- Fm-3m YH2(111) on Pnma NiSi(001), fit 4: r²SCAN+rVV10 work of separation 2.21 J/m², shortest distance across 1.64 Å, contact potential -1.85 eV
- InGaP₂(100) [zincblende (110)] on a SrTiO₃(100) substrate, fit 4: r²SCAN+rVV10 work of separation 0.831 J/m², shortest distance across 2.24 Å, interface dipole 0.416 eV
- Fm-3m Ir(110) on C2/m As2Te3(100): r²SCAN+rVV10 (remark: this method failed a lab check: work of separation) work of separation 2.96 J/m²
- Sn(100) on a LaScO₃(100) substrate, fit 2: r²SCAN+rVV10 shortest distance across 2.19 Å, interface dipole 0.978 eV
- NaF(100) grown on ferroelectric orthorhombic HfO₂(100): r²SCAN+rVV10 with HSE06 band edges valence offset (film less substrate) -2.19 eV, conduction offset (film less substrate) 0.603 eV
- BaF₂(110) on a TlBiS₂(101̄4) substrate: r²SCAN+rVV10 work of separation 0.509 J/m², shortest distance across 2.77 Å, interface dipole -1.10 eV
- Al₂Si₂O₇/GaN insulator-semiconductor interface: dielectric-dependent PBE0 (remark: a learned potential made the glass) theoretical insulator gap 8.55 eV
- CuS(0001) on a TiAl(101) substrate, fit 2: r²SCAN+rVV10 work of separation 3.40 J/m², shortest distance across 2.29 Å, contact potential -0.695 eV